compound & space group & case & method & remark & principal ¹⁷O hyperfine value (smallest in size) [MHz] & principal ¹⁷O hyperfine value (middle in size) [MHz] & principal ¹⁷O hyperfine value (largest in size) [MHz] & core-polarization part of the isotropic ¹⁷O hyperfine coupling [MHz] \\
\hline
α-quartz SiO2 & P3221 & B on Si's site next to Ge on Si's site, charge +1, spin 1, about C1 symmetry, nucleus: O with 1 B at 1.46 Å and 1 Si at 1.69 Å, with the most spin & HSE06 & HSE06, which gave the structure, may spread the hole too far & 25.4 & 25.6 & -113 & 38.8 \\
sapphire (Al2O3) & - & Zr atom occupying an Al lattice site, charge -1, spin 1, about C3 symmetry, nucleus: O with 3 Al at 1.81 to 1.97 Å and 1 Zr at 2.23 Å, 2.23 Å from the atom with the most spin, mean of 3 alike & HSE06 & - & 0.11 & -1.54 & -3.85 & 0.49 \\
monoclinic HfO2 & P21/c & Li on Hf's site, charge -2, spin 1/2, about C1 symmetry, nucleus: O with 3 Hf at 2.03 to 2.16 Å, 2.8 Å from the atom with the most spin & HSE06 & this charge is never the stable one & -0.24 & -0.59 & -19.9 & 5.32 \\
ZnO & - & C atom occupying an O lattice site, charge 0, spin 1, about C1 symmetry, nucleus: O with 4 Zn at 1.97 to 1.98 Å, 3.19 Å from the atom with the most spin & HSE06 & - & -5.38 & -5.48 & -16.5 & 2.96 \\